Calculated properties

Ti3GeN4O2 (P1)
functional: MACE-MPA-0 (machine-learned potential)
volume: 16.2 Å³/atom